Calculated properties

## WSeTe, isolated sheet
r²SCAN results
remark: doubtful
ionization potential: 5.50 eV

## BiInSeTe2, isolated sheet
r²SCAN results
remark: doubtful
ionization potential: 5.86 eV

## PtPdSe2S2, sheet, -0.8% biaxial strain in its plane
AM05 results
ionization potential: 5.17 eV

## Bi2Sb4Se6Te3, isolated sheet
RPBE results
ionization potential: 5.60 eV

## MgPbO2, isolated sheet
PBE0@PBE results
remark: doubtful
ionization potential: 5.65 eV

## ordered GaTe0.5Se0.5, isolated sheet
HSE06@PBE results
remark: doubtful
ionization potential: 5.87 eV

## ordered WSe1.5S0.5, isolated sheet, uniaxially strained by +3% along a shortest lattice vector
WC results
ionization potential: 5.42 eV

## ordered Hf0.4Zr0.6S2, isolated sheet, under an in-plane biaxial strain of +2.4%
PBE results
ionization potential: 6.59 eV